Calculated properties

PBE0@PBE predicts that BaMg3S4 (space group Pm-3m) has a computed electronic band gap of 2.8 eV.
DFT-LDA predicts that WGe (space group P-6m2, #187) has a mean density of states in a window of roughly ±0.2 eV centred on E_F of 0.298 states/eV per atom and a mean Fermi velocity ⟨v_F⟩ of 4.921 10⁵ m/s.
DFT (PBE) predicts that ZnTe has a computed electronic band gap of 1.1 eV. Measurements on it find a band gap of 2.26 eV (bulk).
optB88-vdW predicts that YMg (space group Pm-3m, #221) (with the lattice vectors of YZn) has a mean density of states in a window of roughly ±0.2 eV centred on E_F of 1.006 states/eV per atom and a mean Fermi velocity ⟨v_F⟩ of 3.123 10⁵ m/s.
DFT (PBEsol) predicts that γ-TiCu (space group P4/nmm, #129) has a computed electronic band gap of 0.0 eV.
DFT (PBEsol) gives zinc-blende AlP (space group F-43m, #216) an average lattice thermal conductivity at 300 K of 87.80 W/(m·K) and a lattice thermal conductivity (κ_xx + κ_yy + κ_zz)/3 at 300 K with one isotope per element of 87.80 W/(m·K). Experimentally, AlP (F-43m) has a thermal conductivity of 92 W/(m K) (cubic).
DFT (PBEsol) predicts that In4SbN3 (space group P-43m) (remark: doubtful) has a mean density of states in a window of roughly ±0.4 eV centred on E_F of 0.268 states/eV per atom.
DFT (PBEsol) predicts that half-Heusler TiPtSn (space group F-43m) has an E_f of -0.9 eV/atom.